Computed values

hydrogenated a-SiCN containing 39 atom % H (Si36N22C28H54 supercell) (over 5 supercells of 140 atoms each) was studied in r²SCAN on r²SCAN+rVV10 geometries (remark: the glass is a bond-switching model), where its theoretical median Γ–Γ gap including band-tail levels equals 3.99 eV. amorphous Al3O3N (over 5 cells of 112 atoms) was studied in PBE0-D3(BJ) on r²SCAN+rVV10 geometries (remark: a learned potential made the glass), where its theoretical median Γ–Γ gap including band-tail levels equals 5.35 eV. hydrogenated amorphous silicon nitride (SiN:H) with 20% H (modelled as Si44N62H26) (over 5 cells of 132 atoms) was studied in PBE0-D3(BJ) on r²SCAN+rVV10 geometries (remark: the glass is a bond-switching model), where its theoretical median Γ–Γ gap including band-tail levels equals 5.73 eV. Within PBE0-D3(BJ) on r²SCAN+rVV10 geometries, vitreous Ta2O5 (over 5 supercells of 105 atoms each) (remark: a learned potential made the glass) is found to have a theoretical median Γ–Γ gap including band-tail levels of 5.52 eV.